Calculations on a sheet of tin zirconium fluoride (Sn2ZrF8) (C2/m) (1L) with SCAN+rVV10 yield an electron affinity (EA) of 2.01 eV.
With r2SCAN+D3(BJ), we obtain for a substitutional P impurity at the S site (P(S)) (site 4 of 4) in tungsten vanadium rhenium sulfide (W2VReS8) (Pmm2) (site fraction 1/16) a cell length a of 3.152 Å, a b of 12.17 Å, a lattice constant c of 5.464 Å, an average of the 3 shortest interatomic distances from the doping site of 2.359 Å and a lattice volume change on a per-atom basis of -0.601 %.
With DFT-PBEsol, we obtain for a (110) film of HfPd2In intermetallic (~10 Å thick, outermost In replaced by Mg) a density of states N(E) averaged over approximately E_F ± 0.2 eV of 0.596 states/eV per atom.
With DFT-HSE06, we obtain for lithium bismuth oxide (Li3BiO4) (I-43m) a volume of 10.2 Å³/atom.
Calculations on the (110) facet of MgAuIn intermetallic (F-43m) (d_slab = 11.4 Å) with DFT-PBEsol yield a surface energy per unit area of 0.89 J/m^2.
Calculations on GaAl3P2As2 (Amm2) with SCAN yield a volume of 21.5 Å³/atom.
Calculations on the (110) surface of Ca2V2O7 (C2/m) (5.6 Å film) with r2SCAN+D3(BJ)-ATM yield an ionization potential of 7.12 eV.
Calculations on the (010) facet of mercury zinc telluride (Hg2Zn3Te5) (Cm) (d_slab = 4.4 Å) with DFT-HSE06 yield a calculated energy gap of 2.57 eV.